Q: What does DFT (r2SCAN) give for LiI₂ [P1̄]?
A: The mean atomic volume is 38 A^3/atom.

Q: What does HSE06+D3 give for ZrSe₂ [R3̄m] (+0.75% biaxial strain in the (0001) plane)?
A: The mean atomic volume is 27 A^3/atom.

Task: estimate the DFT-PBEsol result for Y₃Si₂ [P4/mbm].
Answer: stiffness matrix element C33 115.3 GPa, stiffness matrix element C44 67.08 GPa, Poisson's ratio (Voigt–Reuss–Hill average) 0.244, polycrystalline longitudinal elastic wave velocity vl 5.613 km s⁻¹, vt (polycrystal) 3.266 km s⁻¹ and Debye temperature ΘD from the average sound velocity 379.5 K

Q: What does DFT (LDA) give for InAlSb₂ [P4/mmm] (remark: doubtful)?
A: The average Fermi velocity is 9.133 10⁵ m/s.

Task: estimate the r²SCAN+D3(BJ)-ATM result for Ba₃TaNbO₈ [R3m] (remark: doubtful: the cell and its end members may not have kept one structure).
Answer: ΔE_mix vs. R3̄m Ba₃Nb₂O₈ and R3̄m Ba₃Ta₂O₈ 0.060 meV atom⁻¹

Task: estimate the PET-MAD-S 1.6 (machine-learned potential) result for MoTi₃C₄ [I4/mmm].
Answer: mean atomic volume 10 A^3/atom

Task: estimate the MS0 result for RbNaCdSnS₄ [I4̄].
Answer: mean atomic volume 28 A^3/atom

Q: What does DFT-PBEsol give for BaTiAs₂ [P6₃/mmc] (+1.2% biaxial strain in the (0001) plane) (remark: without LO-TO splitting)?
A: The maximum zone-center phonon frequency (no LO-TO splitting) is 247 cm⁻¹.

Q: What does hybrid DFT (HSE06) give for MgCuO₂ [Cmme] (-3% uniaxial strain along [010])?
A: The mean atomic volume is 9 A^3/atom.

Task: estimate the hybrid DFT (HSE06) result for InSbO₄ [Cmcm] (on the lattice of InAsO4).
Answer: calculated minimum vertical band gap 2.861 eV

Q: What does DFT (r2SCAN) give for Zn2GeSiSbP3 [P1] (on the lattice of Zn2SnSiSbP3) (remark: doubtful)?
A: The static εr is 14.

Q: What does GW (G0W0@r²SCAN) give for Hg₂Mg₄SeTe₅ [P3m1] (-1.6% uniaxial strain along [11-20])?
A: The calculated VBM–CBM gap is 0.7 eV.

Task: estimate the DFT-PBEsol result for K₂Li₂SeTe [P4mm].
Answer: directional harmonic mean hole mass ⟨1/mh*⟩⁻¹ 0.853 m0, G_VRH 14.46 GPa, isotropic Young's modulus in the Voigt–Reuss–Hill (VRH) scheme 36.05 GPa, stiffness matrix element C11 47.36 GPa and stiffness matrix element C12 8.93 GPa

Task: estimate the DFT-PBEsol result for Ga₄AlP₃As₂ [R3m] (-1.5% biaxial strain in the (10-10) plane).
Answer: mean atomic volume 21 A^3/atom

Q: What does MS-B86bl give for Zr₂NbVN₄ [P3m1]?
A: The ΔHf is -1.2 eV per atom.

Task: estimate the HSE06+BSE result for Na₂CN₂ [C2/m].
Answer: lowest direct exciton binding energy 1.290 eV and n_BSE(589 nm) 1.826

Q: What does PET-OMat-S+D3(BJ) (machine-learned potential) give for As₄TeSe₃Cl₄ [P1]?
A: The G_VRH is 10.63 GPa, the isotropic Young's modulus in the Voigt–Reuss–Hill (VRH) scheme is 27.75 GPa, the frequency of the highest optical mode at Γ in the computed cell is 263.6 cm⁻¹ and the Poisson's ratio (Voigt–Reuss–Hill average) is 0.305.

Q: What does r²SCAN+SOC give for HfSi₇ [Fm3̄m]?
A: The mean atomic volume is 15 A^3/atom.

Q: What does DFT (LDA) give for Ti₂TaAl₉ [Fmmm] (remark: doubtful: it includes the strain energy of another functional's geometry)?
A: The ΔHf is -0.4 eV per atom.

Q: What does vdW-DF-C09 give for L12 VIr₃?
A: The calculated VBM–CBM gap is 0.0 eV.

Task: estimate the SevenNet-0+D3(BJ) (machine-learned potential) result for SrPbHf2O6 [Imm2].
Answer: bulk modulus K 167 GPa

Task: estimate the PET-MAD-S 1.6 (machine-learned potential) result for Sn₇S₂SeTe₄ [R3m].
Answer: ΔHf -0.3 eV per atom

Q: What does DFT (LDA) give for CoPd₂Al₃ [P4/mmm]?
A: The N(E) within ~0.4 eV of EF is 0.426 states/eV per atom, the spin polarization near EF is 2.90 % and the maximum site-projected spin moment is 0.285 μ_B.

Q: What does HSEsol+SOC give for SrPt₃Tl₂ [P6/mmm]?
A: The minimum optical phonon frequency ω_min at the Γ point (imaginary modes negative) is -52.95 cm⁻¹.